First-principles data

At the DFT-r2SCAN level, trigonal FeCo6Ni5 [#156] (remark: doubtful: it includes the strain energy of another functional's geometry) shows a formation energy from the elements of -0.01 eV per atom.

At the DFT-PBE level, RuCo3Si4 [R3] (+1.5% biaxial strain in the (0001) plane, other dimensions held) shows a net magnetic moment μ of 0.12 μB/atom.

At the GW (G₀W₀@PBE) level, AgLiTa2O6 [Cmmm] shows a computed minimum vertical band gap of 2.972 eV.

At the optB88-vdW level, a two-dimensional structure of germanium(II) selenide (GeSe) (remark: doubtful: it relaxed to a cell whose proportions differ from the given one's by over 8%) shows a conduction band minimum below the vacuum level of 3.68 eV.

According to DFT (LDA), scacchite (MnCl2) [R-3m] (remark: not the ground state) has a cell volume per atom of 20.7 Å³/atom.

According to DFT-r2SCAN, monoclinic GeSi3O8 [#12] has an orientationally averaged effective hole mass (harmonic average) of 1.258 m_e.

At the SCAN level, tetragonal Al4AsSb3 [#121] ((001) biaxial strain, ε∥ = +2.4%, ε⊥ = 0) shows a computed minimum vertical band gap of 1.134 eV.

At the PW91 level, hexagonal MoReS4 [#187] shows a computed band gap Eg of 0.00 eV.